{"compound": "MgAg2SiS4", "space_group": "I-4", "method": "DFT-HSE06", "ΔEf [eV atom⁻¹]": -0.8}
{"compound": "Ti2RhN", "space_group": "R-3m", "method": "DFT (LDA)", "remark": "doubtful: it includes the strain energy of another functional's geometry", "ΔEf [eV atom⁻¹]": -1.4}